First-principles data

the gas-phase dissociative ionization e⁻ + Pt(MeCp)Me2(NH2) → Pt(MeCp)Me2⁺ + NH2 + 2 e⁻ was studied in B2GP-PLYP-D3(BJ)//ωB97X-D3(BJ) (remark: not checked against measurements), where its thermochemical threshold at 0 K equals 8.73 eV.

Within r²SCAN, a Zn atom (neighbours O at 1.84, 1.87 and 1.93 Å; nearest metal Zn at 3.01 Å; 2.29 Å from the defect) at an O vacancy (charge +2; the missing O was bonded to 4 Zn; nearest metals Zn at 2.0 Å, Zn at 2.1 Å, Zn at 2.1 Å, Zn at 2.3 Å and Ga at 3.3 Å) in amorphous In-Ga-Zn oxide (In:Ga:Zn = 5:1:6) (remark: such values missed their lab check; a learned potential made the glass) is found to have a ⁶⁷Zn quadrupolar coupling constant C_Q of 54.0 MHz and a quadrupolar asymmetry of 0.55.

Within r²SCAN-D4//ωB97X-D3(BJ), the reactant complex of the gas-phase insertion CuI + SiCl2 → Cu(SiCl2I) (singlet) (remark: not checked against measurements) is found to have an enthalpy change from the free reactants at 298 K of -178.9 kJ/mol.

Vacancy-mediated Bi diffusion in Mo<sub>3</sub>Si (space group Pm-3n) (on Mo's site, paired with a vacancy of Mo) was studied in PBEsol on r²SCAN geometries (remark: not checked against measurements; an upper bound; activation energies built on it missed their lab check), where its migration energy along [010] equals 3.71 eV, its E<sub>m</sub> (3D), upper bound equals 3.78 eV and its highest saddle-point energy for solute jumps, relative to the most stable solute–vacancy pair equals 2.17 eV.

Within r²SCAN-D4//ωB97X-D3(BJ), the gas-phase ion-pair formation e⁻ + Te(NH2)(OtBu) → Te(OtBu)⁺ + NH2⁻ + e⁻ (remark: not checked against measurements) is found to have a thermochemical threshold at 0 K of 9.51 eV.

Within r²SCAN, B on Ge's site in alpha-quartz GeO2 (space group P3121) (net spin 1 μB at charge 0 and 0 μB at charge -1) (remark: such values missed their lab check) is found to have an E<sub>rel</sub> (q = 0, from the q = -1 geometry) of 0.62 eV and an E<sub>rel</sub> (q = -1, from the q = 0 geometry) of 2.11 eV.

A Cl substitutional on O complexed with a Sc substitutional on Zr in baddeleyite (ZrO<sub>2</sub>) (charge -1, spin 1/2, on the O site with 3 Zr at a mean 2.09 Å, about C1 symmetry, nucleus: Zr with 6 O at 2.11 to 2.28 Å and 1 Cl at 2.44 Å, with the most spin) was studied in r²SCAN on HSE06 geometries, where its site spin magnetisation (Voronoi-cell integration) equals 0.335 electrons.

Within optB88-vdW//rev-vdW-DF2, the reaction 49/13 ZrAl3(s) + Zr(N(CH3)2)3Cp(g) → 27/13 Al4C3(s) + 3 AlN(s) + 62/13 ZrC(s) + 23/2 H2(g) (remark: this method missed its lab check, putting depositions too far uphill) is found to have a reaction energy (electronic) of -11.22 eV, a ΔG<sub>rxn</sub> (200 °C, each gas at 1 bar) of -18.89 eV, a ΔG<sub>rxn</sub> (300 °C, each gas at 1 bar) of -19.93 eV and a ΔG<sub>rxn</sub> (400 °C, each gas at 1 bar) of -21.00 eV.

Within PBEsol on rescaled r²SCAN geometries, interstitial F in TiB2 (space group P6/mmm) (under 1 bar of F2, if no compound forms) (remark: not checked against measurements) is found to have a log10 of the fluorine solubility (atoms per host atom) at 100 °C of -57.0, a log10 of the fluorine solubility (atoms per host atom) at 400 °C of -33.7 and a log10 of the fluorine solubility (atoms per host atom) at 800 °C of -22.8.

A recoiling Hf atom in HfO2 (monoclinic baddeleyite structure, axes a < b < c, β = 99°, bonded to 7 O, 192-atom cell at 0 K, kicked along [-0.66 0.46 -1], 10° from pointing at a bonded neighbour, on a line that passes 0.4 Å from the O atom 2.2 Å ahead, one trajectory after a recoil of 61.6 eV) was studied in HSE06 on r²SCAN geometries (remark: not checked against measurements), where its trajectory maximum of E<sub>pot</sub> − E<sub>pot</sub>(perfect crystal) equals 45.48 eV.

heavily sulfur-doped BAs (F-43m, 2.3×10²¹ dopant atoms/cm³ on 6.25% of the arsenic sites) (periodic array of neutral dopants, at the undoped r2SCAN lattice, no spin-orbit coupling) was studied in LAK on r²SCAN geometries (remark: not checked against measurements), where its dopant-induced VB edge shift (host-core reference) equals -0.166 eV, its spectral weight retained by the valence band edge equals 97 %, its percentage contribution of sulfur to the valence band maximum (VBM) equals 2.2 %, its conduction-band shift ΔE<sub>c</sub> relative to the undoped crystal, aligned at the host cores equals -0.173 eV, its spectral weight retained by the conduction band edge equals 96 % and its atom-projected weight of S at the conduction band edge E<sub>C</sub> equals 8.0 %.

Within PBE0-D3(BJ) on r²SCAN+rVV10 geometries, the reaction Si-O + CH3OH → Si-OCH3 + H-O of one molecule with one Si-O bond in amorphous HfSiO4 (mean over 3 typical bonds) (remark: barely checked against measurements; a learned potential made the glass; probably about 0.2 eV too low, to judge by coupled cluster on molecules; the search is unsure in glasses with a metal; at some sites the attacked bond doesn't fully break; at some sites a higher saddle may lie on the way; at some sites it includes the molecule's move from another atom, where it may react more easily) is found to have a barrier to reaction from the molecule's energetically most favourable state beside the bond of 1.62 eV.

As on O's site in α-Al2O3 (space group R-3c) (net spin 0 μB at charge +1 and 1 μB at charge 0) was studied in HSE06 (remark: a lower electronic state was found; one vibration describes it poorly; such values missed their lab check), where its Huang–Rhys factor in charge state +1, starting from the geometry of charge state 0 equals 44, its effective phonon energy ħΩ in charge state +1, along the +1/0 configuration coordinate equals 31 meV, its Huang–Rhys factor in charge state 0, starting from the geometry of charge state +1 equals 84, its effective phonon energy ħΩ in charge state 0, along the +1/0 configuration coordinate equals 27 meV, its full width at half maximum of the emission band at 0 K for electron capture at charge +1 equals 0.66 eV and its FWHM at 0 K of the luminescence from hole capture by a centre of charge 0 equals 0.50 eV.

An ordered alloy with Ga on 1 of 16 Ru sites in Ru (space group P63/mmc) (neutral Ru15Ga cell of symmetry P-6m2, in tension along [0001], other stresses relaxed) was studied in r²SCAN (remark: run without spin, though a magnetic state lies lower at the highest stress), where its Cauchy stress at 1% tensile strain equals 4.79 GPa, its Cauchy stress at 2.5% tensile strain equals 11.5 GPa, its Cauchy stress at 5% tensile strain equals 21.1 GPa, its Cauchy stress at 7.5% tensile strain equals 28.3 GPa, its Cauchy stress at 10% tensile strain equals 31.9 GPa and its Cauchy stress at 12.5% tensile strain equals 31.9 GPa.

the reaction Cu(hfac)(vtms)(g) + 2 Al(CH3)3(g) + 2 H2(g) → CuAl(s) + Al(hfac)(CH3)2(g) + vtms(g) + 4 CH4(g) (hfac: hexafluoroacetylacetonate, vtms: vinyltrimethylsilane, SiC5H12) was studied in CCSD(T) with measured sublimation enthalpies and rev-vdW-DF2's formation energy of the solid, where its Δ<sub>r</sub>H(298 K) equals -4.44 eV.

Within rev-vdW-DF2, an ordered monolayer of the alkyne C6H10 (R-C≡CH → RCC* + ½ H2, R = butyl) on bare Ag(111) (4.63 molecules per nm², 1 per cell) (remark: this kind of calculation missed its lab check; such changes were mostly too negative) is found to have a coating-induced work function change of -1.60 eV.